Simulation summary

| crystal | method | remark | Eth (thermochemical, 0 K) [eV] |
|---|---|---|---|
| the gas-phase dissociative electron attachment e⁻ + RuCpCl(CO) → RuCp(CO) + Cl⁻ | PBE0-D3(BJ)//ωB97X-D3(BJ) | not checked against measurements | 0.51 |